Computed values

When AuLiNa [Pnma, #62] is calculated with r²SCAN, for the best-conducting or the mean polarisation, the energy of the lowest plasmon for the best-conducting or the mean polarisation is 2.94 eV.
When TaIrSi [Pnma] is calculated with a learned potential, quasi-harmonic to first order, on a structure that the potential relaxed and DFT didn't, the thermal expansion along c at 300 K by a learned potential is 6.4 10⁻⁶/K.
We ran r²SCAN, for the best-conducting or the mean polarisation on L12 Pt3Zr (remark: above a zero of ε1 at 0.39 eV that is too damped to count) and found that its energy of the lowest plasmon for the best-conducting or the mean polarisation is 12.85 eV.
We ran r²SCAN+rVV10 on Ca4Cl5Sb [C2/m, #12] and found that its calculated band gap is 1.38 eV.